At the SOGGA level, Ni5AgCu4Al2 in Cm (remark: doubtful: it includes the strain energy of another functional's geometry) shows a formation enthalpy of -0.20 eV/atom.

At the LDA level, KNaNb2O6 in Cm (remark: doubtful) shows a formation enthalpy of -2.95 eV/atom.

According to PBEsol, Pb3Se4 in C2/m has a formation enthalpy of -0.30 eV/atom.

According to PBEsol, Ac2SeTeBr2 in P-3m1 has a formation enthalpy of -1.76 eV/atom.

According to PET-MAD-S 1.6 (machine-learned potential), SrPtZnAs2 in I-4m2 has a formation enthalpy of -0.70 eV/atom.

At the LDA level, C6H10Cl4N4Pt in P-1 (remark: doubtful: it includes the strain energy of another functional's geometry) shows a formation enthalpy of -0.35 eV/atom.

According to r²SCAN, LiAgHgSiTe4 in Pc (remark: doubtful: it includes the strain energy of another functional's geometry) has a formation enthalpy of -0.34 eV/atom.

According to RPA@r2SCAN, Pt2SeO in P4/mmm has a formation enthalpy of 0.41 eV/atom.

According to HSE06+D3(BJ), C3Cl3BrN2S3 in P21/m has a formation enthalpy of 0.14 eV/atom.

According to PBEsol, BeMg2Se2Te in P3m1 has a formation enthalpy of -0.91 eV/atom.

Measurements on MoSe2 (P63/mmc) find a formation enthalpy of -234.4 kJ/mol, or -0.8098 eV/atom (298 K, fluorine combustion calorimetry). According to RPA@r2SCAN, 1T-MoSe2 (remark: doubtful: it includes the strain energy of another functional's geometry) has a formation enthalpy of -0.49 eV/atom.

At the RPA@r2SCAN level, tetradymite Bi2Te2S shows a formation enthalpy of -0.35 eV/atom.

At the r²SCAN level, MgIrZn2O6 in R3 shows a formation enthalpy of -1.49 eV/atom.

According to PBEsol, Ni3AgCu2 in P3m1 has a formation enthalpy of 0.14 eV/atom.

At the r2SCAN+D3(BJ) level, Nb5Se4 in I4/m shows a formation enthalpy of -0.82 eV/atom.

At the HSE06 level, Co2PtCu4 in Imm2 (remark: doubtful: it includes the strain energy of another functional's geometry) shows a formation enthalpy of -0.05 eV/atom.

At the vdW-DF level, HfTiAg in P4/mmm (remark: doubtful: it includes the strain energy of another functional's geometry) shows a formation enthalpy of -0.05 eV/atom.

According to r²SCAN, Ta2IrAl3 in P63/mmc has a formation enthalpy of -0.66 eV/atom.

According to OFR2, ZrCo4Al5 in P4/mmm has a formation enthalpy of -0.56 eV/atom.

At the LDA level, Ni2Cu3Ag3Al2 in Pm (remark: doubtful: it includes the strain energy of another functional's geometry) shows a formation enthalpy of 0.09 eV/atom.

At the PET-OMat-S (machine-learned potential) level, TaNb5As6 in Amm2 shows a formation enthalpy of -0.63 eV/atom.

According to rVV10, C6H18N8O6S2 in P-1 has a formation enthalpy of -0.55 eV/atom.

According to HSE06, PtPd3Ga4 in R3 (remark: doubtful: it includes the strain energy of another functional's geometry) has a formation enthalpy of -0.85 eV/atom.

According to TPSS, Sr2Ir2GeSi in P4mm has a formation enthalpy of -0.67 eV/atom.

According to HSE06, Ir2Ni4In2C in P4/mmm (remark: doubtful: it includes the strain energy of another functional's geometry) has a formation enthalpy of -0.15 eV/atom.

According to BLYP, MgHg2Te3 in P-3m1 has a formation enthalpy of -0.41 eV/atom.

At the r²SCAN level, MgVF6 in C2/m (ordering with C2/m symmetry, 56% of pairs unlike) shows a formation enthalpy of -3.33 eV/atom.

According to r²SCAN, GaBAs2 in Pmc21 has a formation enthalpy of -0.13 eV/atom.

At the r2SCAN+D3(BJ) level, Mg2In2O3Te2 in P-3m1 shows a formation enthalpy of -1.45 eV/atom.

At the r²SCAN level, SrLaCd2Si2 in Pmma shows a formation enthalpy of -0.48 eV/atom.

According to PBEsol, Na2LiBi3ZrS8 in C2/m has a formation enthalpy of -0.94 eV/atom.

According to PBEsol, Rb2SrZn2S4 in C2/m has a formation enthalpy of -1.26 eV/atom.